DFT results

N2H4* → NH2NH* + H* on Ru(0001) precovered with 9.8 CO/nm², 1.02 nm² cell / optB88-vdW//rev-vdW-DF2 (remark: not checked against measurements) / energy of reaction with all species adsorbed separately: -0.42 eV
amorphous indium zinc oxide with an atomic In:Zn ratio of 1:5, O atom (bonded to 4 Zn; 3.56 Å from the defect) at interstitial H (charge -1; as a hydroxyl; nearest metals Zn at 2.3 Å, Zn at 2.5 Å, Zn at 2.5 Å, Zn at 2.5 Å and In at 2.8 Å) / DFT (r2SCAN) (remark: not checked against measurements; a learned potential made the glass; it may ionize in a larger cell; metals trap two of the electrons, and in HSE06 such forms are almost never as stable as charge +1; includes a lasting rearrangement of the glass; without the cell's charged background, about 0.2 eV higher per unit of positive charge; with the core hole its sign may differ) / O 1s XPS binding energy shift (initial-state approximation) referenced to the mean of all O sites in the defect-free film: 0.28 eV / initial-state O 1s core-level shift (CLS) from the same atom's binding energy in the pristine structure: 0.01 eV
ZnTe [F-43m], interstitial Na at the Zn core of the 30° Shockley partial, Burgers vector 1/6⟨112⟩, line along ⟨110⟩, glide plane (111), core structure: glide set, unreconstructed, one defect per 17.3 Å of line / DFT (r2SCAN) (remark: this method missed its lab check in Si; the core shifts or is rebuilt, so it depends on the defects' spacing; includes the potential of a charged line, which depends on the cell) / binding energy to the dislocation (positive = attractive) at a Fermi level 0.44 eV above the VBM: -0.07 eV / binding energy to the dislocation (positive = attractive) at a Fermi level 1.04 eV above the VBM: 0.70 eV
one additional F atom incorporated in an amorphous Ti35Si22N43 matrix, mean over cells, most stable site half filled in equilibrium with ideal F2 gas / PBEsol on rescaled r²SCAN geometries (remark: not checked against measurements; the glass itself settled at a site, which makes this unsure; a site's energy may be too low, if the glass itself settled; a most stable site has a host atom moved to another place, and a lower one may have been missed; a learned potential made the glass) / log₁₀ P (gas pressure P in bar) at 25 °C: -132.4 / log₁₀ P (gas pressure P in bar) at 100 °C: -104.0 / log₁₀ P (gas pressure P in bar) at 400 °C: -54.0